protonolysis reaction SnCl4 + HN(CH3)2 → Sn(N(CH3)2)Cl3 + HCl in the gas phase
functional: ωB97X-D3(BJ)
distance between the Sn and Cl atoms of the reacting bond in the first reactant: 2.28 Å
Mayer bond order of the reacting Sn-Cl bond in the first reactant: 1.04
Hirshfeld stockholder charge of the first reactant's tin atom: 0.56 e
r(H-N) for the reacting bond of reactant 2: 1.01 Å
H–N Mayer bond order in the second reactant (reacting bond): 0.98